Compound  Space group  System  Functional  Remark  Result
clean Si(001)-2×1, with one Sb atom just under the site  -  reaction PH3(g) → PH2* + H* (dissociative adsorption) at the two atoms of one dimer (bare Si and bare Si), 2.36 nm² cell  transition-state theory on r2SCAN+rVV10  this method missed its lab check on barriers  log10 of the gas-surface reaction rate in s⁻¹ per free site at a reactant gas pressure of 1 Torr and 800 °C 4.6; log10 of the gas-surface reaction rate in s⁻¹ per free site at a reactant gas pressure of 1 Torr and 1000 °C 4.3; log10 of the surface reaction rate constant in s⁻¹, starting from the adsorbed state, at 400 °C 7.4; log10 of the surface reaction rate constant in s⁻¹, starting from the adsorbed state, at 600 °C 8.6; log10 of the surface reaction rate constant in s⁻¹, starting from the adsorbed state, at 800 °C 9.3; log10 of the surface reaction rate constant in s⁻¹, starting from the adsorbed state, at 1000 °C 9.8
asymmetric 48.9° grain boundary (1 -4 0)/(-10 -2 7) (Σ51) in fcc Cu  -  -  LAK + Landauer transport  the same calculation in r2SCAN missed its lab check  resistance–area product (RA) 0.204 fΩ m²; electron reflection coefficient R (mean), (1 -4 0) side incidence 18.0 %; electron reflection coefficient R (mean), (-10 -2 7) side incidence 19.8 %; Landauer conductance per unit area 0.9292 ×10¹⁵ S/m²
ZrF4(100) in the β phase  -  reaction Zr* + F* + CH4(g) → Zr(CH3)* + HF(g) at a top Zr atom (originally bonded to 6 F), in-plane supercell area: 1.54 nm2  r2SCAN+rVV10  not checked against measurements  reaction energy ΔE for taking up the ligand 2.42 eV
zinc-blende InAs  F-43m  C on As's site  DFT-HSE06  this method missed its lab check  q_max (stable charge states) 0.00 e; lowest stable defect charge state -1 e
interstitial C near the interfaces of SiO2 on 4H-SiC(0001) and (000-1)  -  4H-SiC(0001) Si-face/SiO2 interface 1, site 4.2 Å on the 4H-SiC side, 1 C and 2 Si bonds at charge +2 vs. 1 C and 3 Si bonds at charge -2  DFT-r2SCAN  one site in one model; a lower state of another sort isn't counted; the same calculation in HSE06 missed its lab check  U_eff (q = +1) 0.75 eV
the gas-phase dissociative ionization e⁻ + HCN → CH⁺ + N + 2 e⁻  -  parent molecule: hydrogen cyanide  r2SCAN-D4//ωB97X-D3(BJ)  -  thermochemical onset at 0 K 20.49 eV
the reaction C2H5* → CH3CH* + H* on Al/Ir-terminated IrAl(110)  -  -  harmonic transition-state theory on r2SCAN+rVV10//rev-vdW-DF2  the same calculation in rev-vdW-DF2 missed its lab check on barriers  log10 k_fwd (s⁻¹) at 200 °C 9.7; log10 k_fwd (s⁻¹) at 300 °C 10.2; log10 k_fwd (s⁻¹) at 400 °C 10.6; base-10 logarithm of the per-site reverse rate constant in s⁻¹ at 300 °C and unit coverages 7.4
aqueous [HfCl(OH)2(H2O)4]⁺  -  pentagonal bipyramidal, singlet  ωB97M-V/SMD//B3LYP-D4 with no outer waters  -  E_HOMO -10.612 eV; ε_LUMO (orbital may be diffuse) 0.436 eV; continuum solvation free energy ΔG_solv -396.2 kJ/mol; molecular dipole moment referenced to the center of mass 10.35 D
gas-phase dissociation ZnCl(OtBu)⁺ → ZnCl⁺ + OtBu  -  -  ωB97M-V//ωB97X-D3(BJ)  not checked against measurements  reaction energy for dissociation at 0 K 3.26 eV
amorphous HfO2 surface with an OH density of 6.7 nm⁻²  -  reaction benzaldehyde → benzaldehyde* (bound by its C and its O), 1.19 nm² periodic slab model  optB88-vdW//r2SCAN+rVV10  r2SCAN+rVV10 missed its lab check on barriers; one patch of a glass that a learned potential made  surface reaction barrier starting from the adsorbed state 0.61 eV; E_TS − E(separated reactants) -0.80 eV
pristine TiN(100)  -  tricarbonyl(trimethylenemethane)ruthenium adsorbed on a full inhibitor layer of butylphosphonic acid (bound by BuPO3H2 → PC4H10O3* + ½ H2; 5.6 per nm²), 1.78 nm² periodic slab model  optB88-vdW//r2SCAN+rVV10  not checked against measurements; its electronic state is in doubt  molecular ΔE_ads (negative for binding) -0.47 eV
bare Co(0001) slab  -  MoO2Cl2 adsorbed, 0.84 nm² periodic slab model  r2SCAN+rVV10  -  adsorption-induced dipole moment per cell, positive if its positive end points away from the surface -0.16 e Å; work-function shift on adsorption 0.34 eV; zero-point energy correction to the adsorption energy -0.01 eV; adsorption entropy ΔS_ads at 250 °C and 1 bar, harmonic approximation -185 J/(mol K)
reaction Ir(MeCp)(cod)* → Ir(cyclo[C(CH2)CHCHCHCH])(cod)* + H* on Ir(111)  -  cod: 1,5-cyclooctadiene  RPBE//rev-vdW-DF2  this method puts whole depositions too far uphill  surface reaction energy ΔE, each adsorbate in its own cell -1.47 eV
wurtzite GaN  P63mc, No. 186  F(N)-V(Ga), charge +1, spin 1, about Cs symmetry, nucleus: Ga with 4 N at 1.88 to 1.99 Å, 3.29 Å from the atom with the most spin, mean of 2 alike  r2SCAN on HSE06 geometries  the ground state is unsure  ⁶⁹Ga nuclear quadrupole coupling eQV_zz/h -20.9 MHz; spin-up minus spin-down electron count in the atom's Voronoi cell -0.002 electrons
gaseous ZnC10H23NO, the monomer of Zn2(C8H18NO)2(Et)2 (C8H18NO has SMILES CC(CN(C)C)C(C)(C)[O-])  -  from the crystal with space group P21/c, 2 formula units per primitive cell  rev-vdW-DF2  -  dipole moment μ 3.58 D; lowest vibrational frequency in the harmonic approximation 31 1/cm
Σ35 (513)[11-2] symmetric tilt grain boundary in fcc Au  -  -  LAK + Landauer transport  the same calculation in r2SCAN missed its lab check  resistance–area product (RA) 0.189 fΩ m²; electron reflection coefficient R (mean) 14.4 %; Landauer conductance per unit area 0.7622 ×10¹⁵ S/m²
Si(100)-(2×1), with one NH2 and one H on each dimer, and every NH2 on the same side of the row  -  band of the Si-H stretch of SiH bonded to three Si (2 modes per cell) at the reacting site after the step N-H* + MoO2Cl2 → N-MoO2Cl* + HCl, 1.2 nm² cell  DFT-PBEsol  not checked against measurements; the product may have lower forms; rough, from few k-points  sum of the two in-plane components of the infrared intensity per cell 36 km/mol
isolated neutral Ag–Tl diatomic system  -  vs. E_cm, classical scattering on the repulsive part of V(r), lowest state found  scalar-relativistic PBE0  not checked against measurements  momentum transfer cross-section σ_mt at a collision energy of 100 eV 5.81 Å²; momentum transfer cross-section σ_mt at a collision energy of 300 eV 3.80 Å²; momentum transfer cross-section σ_mt at a collision energy of 1000 eV 2.18 Å²; momentum transfer cross-section σ_mt at a collision energy of 3000 eV 1.22 Å²
perovskite SrTiO3 with 5 Sr replaced by Ba in a supercell of 8 formula units  -  one quasi-random cell, stress-free, space group Cm, pseudocubic axes a ≤ b ≤ c, single domain at 0 K and fixed strain  DFT-PBEsol  the same calculation in r2SCAN+rVV10 missed its lab check; functionals disagree over twofold along one direction; the cell is polar, so this may be a frozen ferroelectric's response; omits the quantum motion that keeps real SrTiO3 non-polar  directionally averaged static relative permittivity ε_r 91.9; total (electronic + ionic) dielectric constant along a 94.6; b-axis static dielectric constant 90.5; c-axis static dielectric constant 90.5
amorphous Ga2O3  -  Ga atom (neighbours O at 1.83, 1.86 and 1.91 Å; nearest metal Ga at 3.06 Å; 1.82 Å from the defect) with the most spin in its sphere at an O vacancy (charge +1; the missing O was bonded to 3 Ga; nearest metals Ga at 1.8 Å, Ga at 2.1 Å, Ga at 3.0 Å, Ga at 3.2 Å and Ga at 3.3 Å)  LAK on r2SCAN geometries  not checked against measurements; a learned potential made the glass; the isotropic part lacks core polarization; this form is never the stable one in HSE06  A_iso(⁶⁹Ga) 3475 MHz; principal hyperfine parameter A_ii(⁶⁹Ga), smallest by absolute value 3387 MHz; principal value of A(⁶⁹Ga) with the second-largest magnitude 3390 MHz; principal value of A(⁶⁹Ga) with the largest magnitude 3648 MHz
neutral complex [TiO(C2F3O2)(OH)(H2O)3] in water  -  octahedral, singlet, ligand bound by 1 carboxyl O; ligand, in any protonation state: trifluoroacetate  ωB97M-V/SMD//B3LYP-D4 with 12 explicit outer waters  -  total outer-water charge (IAO) 0.17 e
2×1-reconstructed (100) face of germanium with each row consisting of identically oriented OH–Ge–Ge–H dimers  -  band of the torsion of CH3 bonded to N (mixed with the skeletal bend at Hf bonded to three N and O; 2 modes per cell) at the reacting site after the step O-H* + Hf(NMe2)4 → O-Hf(NMe2)3* + HNMe2, slab model with a cell area of 1.3 nm²  r2SCAN+rVV10  the product may have lower forms  ν̃_harm of the band's lowest-wavenumber component 303 1/cm; upper end of the band's harmonic frequency range 314 1/cm
Y/Nb co-doped tetragonal HfO2 (P42/nmc) with 6.25% Y and 6.25% Nb on the cation sites  -  σ = 0, single SQS configuration, Hf28Y2Nb2O64  DFT-PBEsol  not checked against measurements  short lattice constant of the pseudocubic cell 5.065 Å; second-longest pseudocubic lattice parameter 5.077 Å; largest pseudocubic lattice parameter 5.174 Å
shorted capacitor of monoclinic (P21/c) Hf0.5Zr0.5O2 (001) between Ti-ended TiN(111) electrodes  -  8 cation planes thick, ordered alloy, clamped to the polar phase's lattice, twofold axis a along the polar phase's long axis, rock-salt TiN strained to fit the film, abrupt single-domain model  spin-polarized r2SCAN+rVV10 on geometries relaxed without spin  not checked against measurements; the reference film became distorted at an interface  E − E_polar for the same capacitor stack 19 meV per formula unit
adsorbate-free Si(001)-(2×1)  -  reaction SiH4(g) → SiH3* + H* (dissociative adsorption; SiH3 goes to the Ge atom and H to the Si atom) at neighbouring atoms of two dimers in one row (bare Si and bare Ge), 2.36 nm² simulation cell  r2SCAN+rVV10  not checked against measurements; a state with two lone dangling bonds may have a lower, spin-polarized form  overall reaction energy, from the separated reactants to the product -1.82 eV
lone Pd adatom on free-standing Cairo-pentagonal monolayer PdSe2  -  -  DFT-HSE06  such values missed their lab check  (0/+) thermodynamic transition level above the valence band edge 0.22 eV; (0/+) thermodynamic transition level below the conduction band edge 2.00 eV; (+1/0) transition level referenced to vacuum -5.76 eV; (-/0) thermodynamic transition level above the valence band edge 1.86 eV; (-/0) thermodynamic transition level below the conduction band edge 0.36 eV; (0/-1) transition level referenced to vacuum -4.12 eV
gaseous W(CO)4(SMe2)  -  name: tetracarbonyl(dimethyl sulfide)tungsten  ωB97M-V without VV10//ωB97X-D3(BJ)  -  μ 6.91 D
polar dissociation of an isolated SnHBr2 molecule to SnHBr⁺ and Br⁻ by electron impact  -  -  r2SCAN-D4//ωB97X-D3(BJ)  not checked against measurements  thermochemical onset at 0 K 7.63 eV
GaS/CuInP2S6 heterostructure (monolayer on polar monolayer)  -  √3×√3 GaS on the Cu side of the 1×1 polar layer, rotated 30°, polar layer strained to match and polarized toward the interface  r2SCAN+rVV10  not checked against measurements  CBM of GaS relative to the CBM of the polar layer 0.330 eV; vacuum-aligned CBM of GaS (vacuum reference below the polar layer) -4.328 eV
ring opening of adsorbed cyclo[C(CH2CH3)(O)CHCHCHCHCH] to CH3CH2C(O)CHCHCHCHCH* on Mo(110)  -  -  r2SCAN+rVV10//rev-vdW-DF2  not checked against measurements  surface reaction energy ΔE, each adsorbate in its own cell -0.56 eV
aqueous cleavage of the B-O bond of B(OH)2-OSi(OH)3 (a cluster model of borosilicate glass) by two HF  -  3 additional explicit water molecules, 1 M preassociated etchant, associative pathway  r2SCAN-D4/SMD//B3LYP-D4  this method missed its lab check; the change with temperature is unreliable  log10 of the reaction rate per bond in 1/s from the Eyring equation at 80 °C with the preassociated etchant complex at 1 M 5.5
rock-salt ScS  -  DFT-r2SCAN optimised crystal structure  r2SCAN + Boltzmann transport with a constant mean free path  not checked against measurements  Δρ_⊥/ρ_0 (orbital, averaged over three axes, Bλ = 100 T·nm) 0.76 %; Δρ_⊥/ρ_0 (orbital, averaged over three axes, Bλ = 1000 T·nm) 11 %; three-axis-averaged longitudinal orbital magnetoresistance at Bλ = 100 T·nm 0.49 %; three-axis-averaged longitudinal orbital magnetoresistance at Bλ = 1000 T·nm 3.8 %